Crystal	Symmetry	Case	Functional	Remark	¹⁷O Fermi contact term [MHz]	¹⁷O dipolar hyperfine coupling T (A∥ = a_iso + 2T) [MHz]	eQV_zz/h at the ¹⁷O nucleus [MHz]	N↑ − N↓ in the atom's Voronoi cell [electrons]
tetragonal strontium titanate	I4/mcm, #140	ruthenium incorporated on the titanium sublattice, charge -1, spin 1/2, about C4h symmetry, nucleus: O with 2 Ti at 1.94 to 1.98 Å and 2 Sr at 2.66 to 2.69 Å, 4.26 Å from the atom with the most spin, mean of 4 alike	PBEsol on HSE06 geometries	some of the distortion may be the host's own	-0.41	-0.98	-0.56	0.006